{"compound": "lead tin zinc selenide (PbSn4ZnSe6)", "space_group": "P2/m, #10", "method": "DFT-PBEsol", "V/N [Å^3/atom]": 25.4}
{"compound": "ordered Sn0.5Ge0.5Se", "space_group": "Pm, #6", "system": "-0.75% [010] uniaxial strain", "method": "rev-vdW-DF2", "V/N [Å^3/atom]": 25.5}
{"compound": "D022 VAl3", "space_group": "I4/mmm", "system": "+2% biaxial strain in the (110) plane", "method": "WC", "V/N [Å^3/atom]": 15.0}
{"compound": "Mg3PN3", "space_group": "P63/mmc, #194", "system": "P = 4.5 GPa", "method": "hybrid DFT (HSE06)", "V/N [Å^3/atom]": 12.4}
{"compound": "TaMoW2Co8 intermetallic", "space_group": "P3m1, #156", "method": "BEEF-vdW", "V/N [Å^3/atom]": 12.2}
{"compound": "SnPb2STe2", "space_group": "I4/mmm, #139", "method": "DFT-PBEsol", "V/N [Å^3/atom]": 30.5}
{"compound": "AlGaIn4N3As3", "space_group": "Cm, #8", "system": "P = 5 GPa", "method": "DFT (r2SCAN)", "V/N [Å^3/atom]": 18.6}
{"compound": "HfPd2In", "space_group": "P4/mmm", "system": "-0.8% biaxial strain in the (001) plane", "method": "DFT (r2SCAN)", "V/N [Å^3/atom]": 18.0}